First-principles data

| compound | space group | theory | remark | energy of mixing from Pb2SnMgTe4 and Pb2SnMgS4 in the C2/m structure [meV/atom] |
|---|---|---|---|---|
| Pb4Sn2Mg2Te7S | P1, triclinic | optPBE-vdW | doubtful: it includes the strain energy of another functional's geometry | 9.425 |